{"compound": "reaction Ni(iPr-amd)2* → Ni(iPr-amd)* + iPr-amd* on Ni/Si-terminated NiSi(111) precovered with 3.9 I per nm²", "system": "1.54 nm² cell, iPr-amd: N,N'-diisopropylacetamidinate", "method": "harmonic transition-state theory on RPBE//rev-vdW-DF2", "remark": "the surface itself rearranges; the layer rearranges into a higher form than its reference, and a lower one may exist; close to its periodic image, so may depend on the cell's size; the path may rise further; a lower path may have been missed; getting through the layer probably has a higher barrier; only an estimate, as no saddle converged; may be too fast, as any rise to the separated fragments isn't counted; the reactant is unbound in this method, so this means little", "200 °C forward rate constant, log10(k/s⁻¹)": -29.0, "300 °C forward rate constant, log10(k/s⁻¹)": -22.7, "400 °C forward rate constant, log10(k/s⁻¹)": -18.3}
{"compound": "SiH2OH* → SiHOH* + H* on the Mo/Si-terminated (110) surface of tetragonal MoSi2", "method": "harmonic transition-state theory on rev-vdW-DF2", "remark": "this method missed its lab check on barriers", "200 °C forward rate constant, log10(k/s⁻¹)": 5.5, "300 °C forward rate constant, log10(k/s⁻¹)": 6.9, "400 °C forward rate constant, log10(k/s⁻¹)": 7.9, "log10 of the reverse rate constant in s⁻¹ at 300 °C, per site at unit coverages": 4.9}
{"compound": "reaction Hf(MeCp)2* + H* → Hf(MeCp)* + MeCpH* on Si-terminated HfSi(210) (axes b < c < a)", "system": "MeCpH: 1-methylcyclopentadiene", "method": "harmonic transition-state theory on RPBE//rev-vdW-DF2", "remark": "a lower minimum lies just before the saddle; only an estimate, as no saddle converged", "log10 of the site-normalized forward rate constant in s⁻¹ at unit coverages, 200 °C": 9.5, "log10 of the site-normalized forward rate constant in s⁻¹ at unit coverages, 300 °C": 10.1, "log10 of the site-normalized forward rate constant in s⁻¹ at unit coverages, 400 °C": 10.6}
{"compound": "reaction Si2H6* → 2 SiH3* on Ni-terminated δ-Ni2Si(100) (axes b < a < c) precovered with 5.7 Cl per nm²", "system": "simulation cell of 1.05 nm² in the surface plane", "method": "harmonic transition-state theory on optB88-vdW//rev-vdW-DF2", "remark": "the same calculation in rev-vdW-DF2 missed its lab check on clean surfaces' barriers; the layer rearranges into a higher form than its reference, and a lower one may exist; it may split as it lands; a lower path, on which other bonds change too, may exist", "200 °C forward rate constant, log10(k/s⁻¹)": 0.0, "300 °C forward rate constant, log10(k/s⁻¹)": 2.1, "400 °C forward rate constant, log10(k/s⁻¹)": 3.6}
{"compound": "the reaction MoOCl3* → MoOCl2* + Cl* on Mo(110) precovered with 3.6 C2H5 per nm²", "system": "1.12 nm² cell", "method": "harmonic transition-state theory on RPBE//rev-vdW-DF2", "remark": "it may split as it lands; the layer rearranges into a higher form than its reference, and a lower one may exist; may be too fast, as any rise to the separated fragments isn't counted; further bonds break past the saddle", "200 °C forward rate constant, log10(k/s⁻¹)": 10.4, "300 °C forward rate constant, log10(k/s⁻¹)": 10.7, "400 °C forward rate constant, log10(k/s⁻¹)": 10.9}
{"compound": "reaction Ru(cod)(CO)3* → Ru(cyclo[CCH2CH2CHCHCH2CH2CH])(CO)3* + H* on Ru(0001) precovered with 7.5 O per nm²", "system": "1.59 nm² cell, cod: 1,5-cyclooctadiene", "method": "harmonic transition-state theory on r2SCAN+rVV10//rev-vdW-DF2", "remark": "the same calculation in rev-vdW-DF2 missed its lab check on clean surfaces' barriers; a ligand is bound by another atom than usual; may be too fast, as any rise to the separated fragments isn't counted", "200 °C forward rate constant, log10(k/s⁻¹)": 7.1, "300 °C forward rate constant, log10(k/s⁻¹)": 8.0, "400 °C forward rate constant, log10(k/s⁻¹)": 8.7}
{"compound": "Al(CH3)BrCl* → Al(CH3)Cl* + Br* on the Al-terminated D0₂₃ ZrAl3(110) surface", "method": "harmonic transition-state theory on optB88-vdW//rev-vdW-DF2", "remark": "the same calculation in rev-vdW-DF2 missed its lab check on barriers", "200 °C forward rate constant, log10(k/s⁻¹)": 11.8, "300 °C forward rate constant, log10(k/s⁻¹)": 12.0, "400 °C forward rate constant, log10(k/s⁻¹)": 12.0, "log10 of the reverse rate constant in s⁻¹ at 300 °C, per site at unit coverages": 11.4, "log10 γ at 300 °C, γ = reaction probability per gas-surface collision": 0.0}
{"compound": "the reaction cyclo[C(CHC)CH(O)CHCHCH]* + O* → cyclo[C(CHC)CH(O)CHCCH]* + OH* on Rh(100)", "method": "harmonic transition-state theory on optB88-vdW//rev-vdW-DF2", "remark": "the same calculation in rev-vdW-DF2 missed its lab check on barriers", "log10 of the site-normalized forward rate constant in s⁻¹ at unit coverages, 200 °C": -1.5, "log10 of the site-normalized forward rate constant in s⁻¹ at unit coverages, 300 °C": 0.9, "log10 of the site-normalized forward rate constant in s⁻¹ at unit coverages, 400 °C": 2.7, "log10 of the reverse rate constant in s⁻¹ at 300 °C, per site at unit coverages": 5.4}
{"compound": "the reaction (CH3)2NNH2* → CH3N(CH2)NH2* + H* on Ir(111) precovered with 1.9 (Cp) per nm²", "system": "1.61 nm² cell", "method": "harmonic transition-state theory on r2SCAN+rVV10//rev-vdW-DF2", "remark": "the same calculation in rev-vdW-DF2 missed its lab check on clean surfaces' barriers; the layer has a lower arrangement that the search missed; may be too fast, as any rise to the separated fragments isn't counted", "200 °C forward rate constant, log10(k/s⁻¹)": 6.1, "300 °C forward rate constant, log10(k/s⁻¹)": 7.3, "400 °C forward rate constant, log10(k/s⁻¹)": 8.1}
{"compound": "the reaction Al(CH2CHCH2)I* → Al(CH2CHCH2)* + I* on Al-terminated Ni2Al3(10-11)", "method": "harmonic transition-state theory on r2SCAN+rVV10//rev-vdW-DF2", "remark": "the same calculation in rev-vdW-DF2 missed its lab check on barriers", "200 °C forward rate constant, log10(k/s⁻¹)": 10.7, "300 °C forward rate constant, log10(k/s⁻¹)": 10.9, "400 °C forward rate constant, log10(k/s⁻¹)": 11.1, "log10 of the reverse rate constant in s⁻¹ at 300 °C, per site at unit coverages": 10.7}
{"compound": "the reaction TiBr2* + H* → TiBr* + HBr* on Si/Ti-terminated C54-TiSi2(131) (axes a < b < c)", "method": "harmonic transition-state theory on rev-vdW-DF2", "remark": "this method missed its lab check on barriers; no saddle, and the path may rise further", "log10 of the site-normalized forward rate constant in s⁻¹ at unit coverages, 200 °C": -14.9, "log10 of the site-normalized forward rate constant in s⁻¹ at unit coverages, 300 °C": -9.8, "log10 of the site-normalized forward rate constant in s⁻¹ at unit coverages, 400 °C": -6.3, "log10 of the reverse rate constant in s⁻¹ at 300 °C, per site at unit coverages": 10.3}
{"compound": "the reaction CH3* → CH2* + H* on Si-terminated tetragonal WSi2(112) precovered with 4.8 CH3 per nm²", "system": "1.24 nm² cell", "method": "harmonic transition-state theory on RPBE//rev-vdW-DF2", "remark": "the surface itself rearranges", "200 °C forward rate constant, log10(k/s⁻¹)": 7.3, "300 °C forward rate constant, log10(k/s⁻¹)": 8.2, "400 °C forward rate constant, log10(k/s⁻¹)": 8.9, "log10 of the reverse rate constant in s⁻¹ at 300 °C, per site at unit coverages": 6.1}
{"compound": "the reaction Ni(CO)4* → Ni(CO)3* + CO* on Si-terminated NiSi2(111) precovered with 5.2 CO per nm²", "system": "1.15 nm² cell", "method": "harmonic transition-state theory on r2SCAN+rVV10//rev-vdW-DF2", "remark": "the same calculation in rev-vdW-DF2 missed its lab check on clean surfaces' barriers; the surface itself rearranges; may be too fast, as any rise to the separated fragments isn't counted", "200 °C forward rate constant, log10(k/s⁻¹)": 6.1, "300 °C forward rate constant, log10(k/s⁻¹)": 7.0, "400 °C forward rate constant, log10(k/s⁻¹)": 7.7}
{"compound": "CH3C(CH)O* + O* → CH3C(C)O* + OH* on Pt(111)", "method": "harmonic transition-state theory on rev-vdW-DF2", "remark": "this method missed its lab check on barriers; a lower path, on which other bonds change too, may exist", "log10 of the site-normalized forward rate constant in s⁻¹ at unit coverages, 200 °C": -0.2, "log10 of the site-normalized forward rate constant in s⁻¹ at unit coverages, 300 °C": 2.2, "log10 of the site-normalized forward rate constant in s⁻¹ at unit coverages, 400 °C": 3.9, "log10 of the reverse rate constant in s⁻¹ at 300 °C, per site at unit coverages": -0.2}
{"compound": "Co(CO)2* → Co(CO)* + CO* over CoAl(110) terminated by Al and Co, AlCl precoverage 5.5 nm⁻²", "system": "simulation cell of 0.91 nm² in the surface plane", "method": "harmonic transition-state theory on RPBE//rev-vdW-DF2", "remark": "the layer rearranges into a higher form than its reference, and a lower one may exist; no saddle, as the path falls straight to the products", "200 °C forward rate constant, log10(k/s⁻¹)": 10.0, "300 °C forward rate constant, log10(k/s⁻¹)": 10.4, "400 °C forward rate constant, log10(k/s⁻¹)": 10.7}
{"compound": "reaction Ti(CH3CH(CH3)O)* → TiO* + CH3CHCH3* on N/Ti-terminated TiN(100)", "method": "harmonic transition-state theory on r2SCAN+rVV10//rev-vdW-DF2", "remark": "the same calculation in rev-vdW-DF2 missed its lab check on barriers", "200 °C forward rate constant, log10(k/s⁻¹)": 4.1, "300 °C forward rate constant, log10(k/s⁻¹)": 5.8, "400 °C forward rate constant, log10(k/s⁻¹)": 7.0, "log10 of the reverse rate constant in s⁻¹ at 300 °C, per site at unit coverages": -0.6}
{"compound": "reaction AlH3(N(CH3)3)* → AlH2(N(CH3)3)* + H* on Al-terminated RuAl(100) precovered with 2.5 Me-amd per nm²", "system": "1.61 nm² cell, Me-amd: N,N'-dimethylacetamidinate", "method": "harmonic transition-state theory on rev-vdW-DF2", "remark": "this method missed its lab check on clean surfaces' barriers; may be too fast, as any rise to the separated fragments isn't counted", "200 °C forward rate constant, log10(k/s⁻¹)": 5.1, "300 °C forward rate constant, log10(k/s⁻¹)": 6.5, "400 °C forward rate constant, log10(k/s⁻¹)": 7.5}
{"compound": "reaction Al(N(CH3)2)3* → Al(N(CH3)2)2* + N(CH3)2* on Al-terminated θ-CuAl2(001) precovered with 1.1 iPr-amd per nm²", "system": "1.83 nm² cell, iPr-amd: N,N'-diisopropylacetamidinate", "method": "harmonic transition-state theory on r2SCAN+rVV10//rev-vdW-DF2", "remark": "the same calculation in rev-vdW-DF2 missed its lab check on clean surfaces' barriers; the surface itself rearranges; may be too fast, as any rise to the separated fragments isn't counted", "200 °C forward rate constant, log10(k/s⁻¹)": 0.5, "300 °C forward rate constant, log10(k/s⁻¹)": 2.8, "400 °C forward rate constant, log10(k/s⁻¹)": 4.4}
{"compound": "the reaction cyclo[CH2CH2CH2CHCH]* → cyclo[CH2CH2CHCHCH]* + H* on Hf/N-terminated HfN(100)", "method": "harmonic transition-state theory on RPBE//rev-vdW-DF2", "200 °C forward rate constant, log10(k/s⁻¹)": 4.6, "300 °C forward rate constant, log10(k/s⁻¹)": 6.1, "400 °C forward rate constant, log10(k/s⁻¹)": 7.1, "log10 of the reverse rate constant in s⁻¹ at 300 °C, per site at unit coverages": 4.2, "log10 γ at 300 °C, γ = reaction probability per gas-surface collision": -10.2}
{"compound": "H–P bond cleavage in adsorbed PH, leaving H* and P*, on Mo5Si3(110) with Si termination", "method": "harmonic transition-state theory on RPBE//rev-vdW-DF2", "remark": "the barrier may be too low, as DFT didn't follow the whole path", "200 °C forward rate constant, log10(k/s⁻¹)": 11.7, "300 °C forward rate constant, log10(k/s⁻¹)": 12.0, "400 °C forward rate constant, log10(k/s⁻¹)": 12.1, "log10 of the reverse rate constant in s⁻¹ at 300 °C, per site at unit coverages": 6.2}